DFT results

PdPb2 [I4/mcm]
functional: PBEsol
formation energy: -0.22 eV/atom

InI2, (001) film, about 11 Å thick
functional: HSE06
electron affinity: 3.82 eV

In₂Sb₄Se₄Te₅, germanium incorporated on the antimony sublattice (GeSb) (site 3 of 4) in a sheet, 25% Ge
functional: PBEsol
remark: doubtful
work function: 5.20 eV

IrCa₄O₆ [R3̄c, #167], sulfur incorporated on the oxygen sublattice (SO), 1 in 24
functional: r2SCAN+D3(BJ)-ATM
remark: doubtful: it includes the strain energy of another functional's geometry
substitution energy: 2.59 eV

Nb3W3Mo2 [R-3m], neutral Mo-on-W antisite (next to 6 Nb and 2 W), 32-atom cell
functional: PBEsol
density of states within about 0.4 eV of the Fermi level: 0.537 states/eV per atom

Ti₈HfNi₉ [P31m, #157]
functional: MACE-MPA-0 (machine-learned potential)
shear modulus (Hill average): 24.29 GPa
Young's modulus (Hill average): 68.75 GPa
elastic constant C11: 176.3 GPa
elastic constant C12: 121.3 GPa
elastic constant C13: 111.1 GPa
elastic constant C33: 179.0 GPa

ordered HfSSe₀.₆Te₀.₄ [Cm, #8], neutral antisite selenium on the tellurium sublattice (SeTe) (site 1 of 2), 30-atom cell
functional: r2SCAN+D3(BJ)
mean outward shift of the defect site's first shell of neighbours: -0.036 Å
largest shift of a host atom: 0.041 Å

Zn₃LiRu₂Zr₆ [I4mm, #107]
functional: PBEsol
density of states within about 0.4 eV of the Fermi level: 0.623 states/eV per atom
shear modulus (Hill average): 50.90 GPa
Young's modulus (Hill average): 134.5 GPa
highest zone-centre vibration of the computed cell: 421.1 cm⁻¹
energy of mixing from Zr3RuZn2 and Zr3RuLi2 in the P4/mmm structure: -23.72 meV/atom
Poisson's ratio (Hill average): 0.321

CoNi2Cu3Al6 [Cmmm], neutral Al vacancy (14-fold site), 24-atom cell
functional: LDA
density of states within about 0.4 eV of the Fermi level: 0.403 states/eV per atom
net spin moment of the cell: 0.002 μB
largest spin moment on one atom: 0.001 μB

CsUAgSe3 [Cmcm], (110) surface, 4.0 Å film
functional: r²SCAN
net magnetic moment: 0.33 μB/atom

PbTe2 [Pa-3], (001) surface, 7.6 Å film
functional: LDA
electron affinity: 3.85 eV

Sr3MgV2O9 [P-3m1], Mo substituting for V, 1 in 6
functional: PBEsol
substitution energy: 0.94 eV

Pt₂Sc₃Mg [Pmc2₁, #26], neutral antisite magnesium on the platinum sublattice (MgPt) (next to 4 Mg and 5 Sc), 24-atom cell, from the pure elements
functional: optB88-vdW
remark: doubtful: it includes the strain energy of another functional's geometry
formation energy: 3.63 eV

ordered Ba₀.₅Sr₀.₂₅Ca₀.₂₅ [F4̄3m, #216], (110) slab, 6.6 Å film
functional: PBEsol
remark: doubtful
density of states within about 0.2 eV of the Fermi level: 1.423 states/eV per atom

rutile IrO₂, cadmium incorporated on the iridium sublattice (CdIr), 1 in 8
functional: HSE06
density of states within about 0.4 eV of the Fermi level: 0.321 states/eV per atom

Mo6Ni7 [R-3m], (10-11) surface, 4.0 Å film
functional: PBEsol
surface energy: 2.97 J/m2

BaSrIn2P2 [Imma]
functional: PBEsol
bulk modulus: 37 GPa

orthorhombic InAgSe₂, (100) slab, 11.0 Å film
functional: HISS
calculated smallest direct gap: 1.945 eV
experiment: bulk InAgSe2 (chalcopyrite, I-42d): band gap = 1.24 eV

Pt₄Ca₃Si₂ [C2/m, #12]
functional: SevenNet-0 (machine-learned potential)
remark: without LO-TO splitting
highest zone-center phonon frequency: 354 cm-1

Au₂ScMgSi₂ [Amm2, #38], germanium incorporated on the silicon sublattice (GeSi), 1 in 8
functional: mBEEF
density of states within about 0.4 eV of the Fermi level: 0.305 states/eV per atom

PtAg [P4/nmm], (110) surface, 3.9 Å film
functional: mBEEF
remark: doubtful
density of states within about 0.2 eV of the Fermi level: 1.032 states/eV per atom

triclinic CaGe₂O₅, tungsten incorporated on the germanium sublattice (WGe) (site 2 of 3), 1 in 12
functional: HSE06
substitution energy: 0.09 eV

InSbSe3, neutral Sb vacancy in a sheet, 20-atom cell, from the pure elements
functional: PBEsol
formation energy: 2.26 eV

Heusler AlNi₂Sc, (110) slab, 6.3 Å film
functional: HSE06
remark: doubtful: it includes the strain energy of another functional's geometry
surface energy: 1.56 J/m2

AlPtNb₆ [Pm3̄, #200], neutral niobium monovacancy (VNb), 32-atom cell
functional: PBEsol
density of states within about 0.4 eV of the Fermi level: 1.042 states/eV per atom

NdTlMo2O8 [P4/nnc]
functional: r²SCAN
largest spin moment on one atom: 2.926 μB

Sr6AsP2At3 [C2/m]
functional: BEEF-vdW
shear modulus (Hill average): 16.67 GPa
Young's modulus (Hill average): 41.36 GPa
highest zone-centre vibration of the computed cell: 230.4 cm⁻¹
Poisson's ratio (Hill average): 0.241
longitudinal speed of sound in a polycrystal: 3.207 km/s
transverse speed of sound in a polycrystal: 1.874 km/s

Mg₃N₂ [Ia3̄, #206], germanium incorporated on the magnesium sublattice (GeMg), 1 in 24
functional: HSE06
calculated widest gap near the Fermi level: 1.163 eV
calculated gap between filled and empty levels: 1.085 eV
experiment: undoped Mg3N2 (anti-bixbyite, Ia-3): band gap = 2.8 eV

ZrCdF₆ [Fm3̄m, #225], (001) slab, 12.7 Å film
functional: HSEsol
ionization energy: 11.14 eV

Al₃Rh₂Ti [P4/mmm, #123], (110) slab, 4.2 Å film
functional: HSE06
calculated band gap: 0.00 eV

Ga₂AgPt₂ [P4/mbm, #127], (100) slab, 11.1 Å film
functional: PBEsol
work function: 5.02 eV

B2 CuPd, hafnium incorporated on the copper sublattice (HfCu), 25% Hf
functional: r²SCAN
lattice constant a: 3.061 Å
mean distance from the doped site to its 8 nearest neighbours: 2.651 Å
change in volume per atom: 8.041 %